| formula | space group | system | experiment | theory | result |
|---|---|---|---|---|---|
| Mg2TiO4 | Fd-3m | on the lattice of Mg2SiO4 | unstrained Mg2TiO4 (Fd-3m): static permittivity = 16 (ceramic) | PBEsol+D3(BJ) | static dielectric constant 8.2 |
| In2NAs | Pmm2 | - | - | LDA | volume 20.7 Å³/atom |